With HSE06 on r²SCAN geometries, we obtain for a Zn atom (bonded to 4 O; 3.32 Å from the defect) at an O vacancy (charge 0; the missing O was bonded to 1 In and 2 Ga; nearest metals Ga at 1.5 Å, Ga at 1.6 Å, In at 2.7 Å, Zn at 3.3 Å and In at 3.5 Å) in amorphous In-Ga-Zn-O (In:Ga:Zn = 1:3:2) (remark: such values missed their lab check; a learned potential made the glass) a ⁶⁷Zn NQCC (C_Q) of 12.4 MHz.

With r²SCAN, we obtain for a Zn atom (bonded to 4 O at 1.93 to 2.00 Å) in low-density amorphous InGaZnO4 (5.53 g/cm³) (pristine, quenched model 1) (remark: such values missed their lab check; a learned potential made the glass) a ⁶⁷Zn NQCC (C_Q) of -15.7 MHz and an EFG tensor asymmetry of 0.28.

Calculations on a Zn atom (bonded to 4 O at 1.90 to 2.04 Å) in a-In-Zn-O (cation ratio In:Zn = 1:3) (pristine, quenched model 1) with LAK on r²SCAN geometries (remark: such values missed their lab check; a learned potential made the glass) yield a ⁶⁷Zn NQCC (C_Q) of -25.2 MHz.

Calculations on a Zn atom (bonded to 4 O; 3.57 Å from the defect) at interstitial H (charge +1; as a hydroxyl; nearest metals Zn at 2.4 Å, Zn at 2.5 Å, Zn at 2.6 Å, Zn at 2.6 Å and Zn at 2.7 Å) in a-In-Zn-O (cation ratio In:Zn = 1:5) with LAK on r²SCAN geometries (remark: such values missed their lab check; a learned potential made the glass; includes a lasting rearrangement of the glass) yield a ⁶⁷Zn NQCC (C_Q) of 9.1 MHz.

Calculations on a Zn atom (bonded to 4 O at 1.91 to 2.03 Å) in amorphous In-Ga-Zn-O (In:Ga:Zn = 1:1:2) (pristine, quenched model 5) with r²SCAN (remark: such values missed their lab check; a learned potential made the glass) yield a ⁶⁷Zn NQCC (C_Q) of 17.8 MHz and an EFG tensor asymmetry of 0.15.

Calculations on a Zn atom (bonded to 4 O at 1.91 to 2.02 Å) in amorphous In-Ga-Zn-O (In:Ga:Zn = 5:1:3) (pristine, quenched model 1) with HSE06 on r²SCAN geometries (remark: such values missed their lab check; a learned potential made the glass) yield a ⁶⁷Zn NQCC (C_Q) of 24.1 MHz.

Calculations on a Zn atom (bonded to 4 O at 1.90 to 2.22 Å) in a-Ga-Zn-O (cation ratio Ga:Zn = 1:1) (pristine, quenched model 2) with r²SCAN (remark: such values missed their lab check; a learned potential made the glass; the sign means little, as η is near 1) yield a ⁶⁷Zn NQCC (C_Q) of 28.6 MHz and an EFG tensor asymmetry of 0.98.

Calculations on a Zn atom (neighbours O at 1.89, 1.99 and 2.08 Å; H at 1.56 Å; nearest metal Zn at 2.80 Å; 1.56 Å from the defect) at an O vacancy holding one H (charge -1; as H on metal; the missing O was bonded to 4 Zn; nearest metals Zn at 1.7 Å, Zn at 2.1 Å, Zn at 2.2 Å, Zn at 2.7 Å and Ga at 3.1 Å) in a-Ga-Zn-O (cation ratio Ga:Zn = 1:5) with r²SCAN (remark: such values missed their lab check; a learned potential made the glass; it may ionize in a larger cell; metals trap two of the electrons, and in HSE06 such forms are almost never as stable as charge +1) yield a ⁶⁷Zn NQCC (C_Q) of -25.5 MHz and an EFG tensor asymmetry of 0.40.

Calculations on a Zn atom (bonded to 4 O; 2.03 Å from the defect) at an O vacancy (charge 0; the missing O was bonded to 1 In, 1 Ga and 1 Zn; nearest metals Ga at 1.4 Å, Zn at 2.0 Å, In at 2.0 Å, In at 3.3 Å and Zn at 3.4 Å) in amorphous In-Ga-Zn-O (In:Ga:Zn = 2:3:1) with r²SCAN (remark: such values missed their lab check; a learned potential made the glass; the sign means little, as η is near 1) yield a ⁶⁷Zn NQCC (C_Q) of -17.7 MHz and an EFG tensor asymmetry of 0.90.

With HSE06 on r²SCAN geometries, we obtain for a Zn atom (bonded to 4 O; 3.04 Å from the defect) at interstitial H (charge +1; as a hydroxyl; nearest metals In at 2.3 Å, Zn at 2.5 Å, In at 2.6 Å, Zn at 3.0 Å and In at 3.1 Å) in amorphous In-Ga-Zn-O (In:Ga:Zn = 2:1:3) (remark: such values missed their lab check; a learned potential made the glass; the sign means little, as η is near 1) a ⁶⁷Zn NQCC (C_Q) of 22.9 MHz.

Calculations on a Zn atom (bonded to 4 O; 3.90 Å from the defect) at an O vacancy (charge 0; the missing O was bonded to 4 Zn; nearest metals Zn at 1.7 Å, Zn at 1.8 Å, Zn at 2.0 Å, Zn at 2.1 Å and Zn at 2.8 Å) in amorphous In-Ga-Zn oxide (In:Ga:Zn = 1:1:4) with r²SCAN (remark: such values missed their lab check; a learned potential made the glass; the sign means little, as η is near 1) yield a ⁶⁷Zn NQCC (C_Q) of 13.9 MHz and an EFG tensor asymmetry of 0.94.

With r²SCAN, we obtain for a Zn atom (bonded to 4 O at 1.95 to 2.06 Å) in amorphous In-Ga-Zn-O (In:Ga:Zn = 5:1:6) (pristine, quenched model 3) (remark: such values missed their lab check; a learned potential made the glass) a ⁶⁷Zn NQCC (C_Q) of -18.9 MHz and an EFG tensor asymmetry of 0.85.

Calculations on a Zn atom (bonded to 4 O; 3.94 Å from the defect) at interstitial H (charge -1; as H on metal; nearest metals Zn at 1.6 Å, In at 1.9 Å, Zn at 2.7 Å, Zn at 2.8 Å and Zn at 2.8 Å) in a-In-Zn-O (cation ratio In:Zn = 1:2) with HSE06 on r²SCAN geometries (remark: such values missed their lab check; a learned potential made the glass; the structure isn't a minimum in HSE06; usually not the lowest form at this charge) yield a ⁶⁷Zn NQCC (C_Q) of 26.4 MHz.

With r²SCAN with semicore states, we obtain for a Zn atom (bonded to 4 O at 1.89 to 2.05 Å) in a-In-Zn-O (cation ratio In:Zn = 1:1) (pristine, quenched model 4) (remark: such values missed their lab check; a learned potential made the glass) a ⁶⁷Zn NQCC (C_Q) of 28.2 MHz.

Calculations on a Zn atom (bonded to 4 O; 3.96 Å from the defect) at interstitial H (charge -1; as H on metal; nearest metals In at 1.8 Å, Ga at 2.2 Å, Zn at 2.3 Å, In at 3.1 Å and In at 3.3 Å) in amorphous In-Ga-Zn-O (In:Ga:Zn = 3:1:2) with HSE06 on r²SCAN geometries (remark: such values missed their lab check; a learned potential made the glass; usually not the lowest form at this charge) yield a ⁶⁷Zn NQCC (C_Q) of 22.9 MHz.

With LAK on r²SCAN geometries, we obtain for a Zn atom (bonded to 4 O; 3.33 Å from the defect) at an O vacancy (charge 0; the missing O was bonded to 3 In; nearest metals In at 1.5 Å, In at 2.1 Å, In at 2.5 Å, Zn at 2.8 Å and Zn at 3.3 Å) in amorphous In-Ga-Zn-O (In:Ga:Zn = 4:2:3) (remark: such values missed their lab check; a learned potential made the glass) a ⁶⁷Zn NQCC (C_Q) of 27.2 MHz.

Calculations on a Zn atom (bonded to 5 O at 2.01 to 2.28 Å) in amorphous In-Ga-Zn-O (In:Ga:Zn = 2:2:1) (pristine, quenched model 2) with HSE06 on r²SCAN geometries (remark: such values missed their lab check; a learned potential made the glass) yield a ⁶⁷Zn NQCC (C_Q) of -14.9 MHz.

With LAK on r²SCAN geometries, we obtain for a Zn atom (neighbours O at 1.94, 1.96 and 2.24 Å; H at 1.59 Å; nearest metal Ga at 2.91 Å; 1.59 Å from the defect) at interstitial H (charge -1; as H on metal; nearest metals Zn at 1.6 Å, Ga at 1.8 Å, In at 3.1 Å, Ga at 3.2 Å and Ga at 3.2 Å) in amorphous In-Ga-Zn-O (In:Ga:Zn = 1:2:1) (remark: such values missed their lab check; a learned potential made the glass; usually not the lowest form at this charge) a ⁶⁷Zn NQCC (C_Q) of 36.8 MHz and an EFG tensor asymmetry of 0.28.

Calculations on a Zn atom (bonded to 5 O; 3.44 Å from the defect) at an O vacancy holding one H (charge -1; as H on metal; the missing O was bonded to 3 Ga; nearest metals Ga at 1.8 Å, Ga at 2.4 Å, Ga at 2.5 Å, Ga at 2.6 Å and Zn at 3.0 Å) in a-Ga-Zn-O (cation ratio Ga:Zn = 2:1) with LAK on r²SCAN geometries (remark: such values missed their lab check; a learned potential made the glass; metals trap two of the electrons, and in HSE06 such forms are almost never as stable as charge +1) yield a ⁶⁷Zn NQCC (C_Q) of 28.2 MHz.

With HSE06 on r²SCAN geometries, we obtain for a Zn atom (bonded to 4 O; 3.01 Å from the defect) at interstitial H (charge -1; as H on metal; nearest metals Zn at 1.6 Å, Zn at 1.7 Å, Ga at 2.3 Å, Zn at 2.9 Å and Zn at 3.0 Å) in amorphous In-Ga-Zn-O (In:Ga:Zn = 1:3:6) (remark: such values missed their lab check; a learned potential made the glass; usually not the lowest form at this charge) a ⁶⁷Zn NQCC (C_Q) of 19.8 MHz.